Simulation summary

Q: What does ωB97M-V/SMD//B3LYP-D4 with no outer waters give for the [HfF(H2O)7]3+ cation in aqueous media (CN 8 dodecahedron, mult. = 1)?
A: The hafnium–fluorine Wiberg bond order (WBO) is 0.74, the smallest Wiberg bond order among the Hf–OH2 bonds is 0.34 and the max Wiberg BO for Hf–aqua bonds is 0.42.

Q: What does HSE06 give for Si(Zr) in baddeleyite (ZrO2) (total magnetization (μB): 1 for q = +1, 0 for q = 0, metastable minimum for q = 0) (remark: it has rearranged away from the named sites; the host also self-traps holes; from an extrapolated curve; such barriers missed their lab check, and real ones can be far lower)?
A: The classical barrier for hole capture at charge state 0 (configuration-coordinate diagram) is 0.02 eV and the Marcus barrier for hole capture in charge state 0 is 0.03 eV.